{"formula": "monoclinic zirconium(IV) oxide", "case": "(La_{Zr}–Al_{Zr}) defect complex, charge -1, spin 1/2, about C1 symmetry, nucleus: Zr with 7 O at 2.03 to 2.36 Å, 2.15 Å from the atom with the most spin", "xc": "r²SCAN on HSE06 geometries", "remark": "this charge is never the stable one", "⁹¹Zr quadrupole coupling constant CQ [MHz]": -38.9, "spin density integrated over the atom's Voronoi cell [electrons]": -0.017}
{"formula": "zircon (ZrSiO4)", "case": "(Al_{Si}–Al_{Si}) defect complex, charge -1, spin 1/2, about Cs symmetry, nucleus: Zr with 8 O at 2.08 to 2.32 Å, 2.22 Å from the atom with the most spin", "xc": "r²SCAN on HSE06 geometries", "remark": "this charge is never the stable one", "⁹¹Zr quadrupole coupling constant CQ [MHz]": 10.4, "spin density integrated over the atom's Voronoi cell [electrons]": -0.013}
{"formula": "hafnium zirconate", "sg": "Pc", "case": "(F_{O}–Al_{Hf}) defect complex, polar orthorhombic phase, Hf and Zr in alternate (001) planes, charge -1, spin 1/2, on the O site with 2 Hf and 1 Zr at a mean 2.11 Å, about C1 symmetry, nucleus: Zr with 7 O at 2.04 to 2.30 Å, 3.55 Å from the atom with the most spin", "xc": "DFT-HSE06", "remark": "not checked against measurements", "⁹¹Zr quadrupole coupling constant CQ [MHz]": 20.6, "asymmetry of the EFG tensor": 0.58}
{"formula": "ferroelectric orthorhombic hafnium(IV) oxide", "case": "(Zr_{Hf}–Zr_{Hf}) defect complex, charge -1, spin 1/2, about C1 symmetry, nucleus: Zr with 7 O at 2.08 to 2.40 Å, part of the defect, 3.23 Å from the atom with the most spin", "xc": "PBEsol on HSE06 geometries", "remark": "not checked against measurements; the electron may be partly the host's own", "⁹¹Zr quadrupole coupling constant CQ [MHz]": -16.0}
{"formula": "A-type lanthanum sesquioxide", "case": "(Zr_{La}–N_{O}) defect complex, charge +1, spin 1/2, on the O site with 6 La at a mean 2.73 Å, about C1 symmetry, nucleus: Zr with 5 O at 2.05 to 2.22 Å and 1 N at 2.34 Å, part of the defect, 2.34 Å from the atom with the most spin", "xc": "r²SCAN on HSE06 geometries", "remark": "this charge is never the stable one", "⁹¹Zr quadrupole coupling constant CQ [MHz]": -47.9, "spin density integrated over the atom's Voronoi cell [electrons]": -0.015}